{"compound": "GeO2 (amorphous)", "system": "reaction Ge-O + HBr → Ge-Br + H-O of one molecule with one Ge-O bond, at one 1.74 Å Ge–O bond picked for a low product, with the attacked Ge bonded to 4 O, and the leaving O to 2 Ge at 136° to the bond, with the molecule next to it before reaction", "method": "r2SCAN+rVV10", "remark": "a learned potential made the glass", "distance between the attacked Ge and the leaving O [Å]": 1.74, "distance between the attacked Ge and the Br of the molecule [Å]": 4.08, "Br(molecule)–H(transferred) distance [Å]": 1.43, "interatomic distance between the departing O and the migrating H [Å]": 2.41}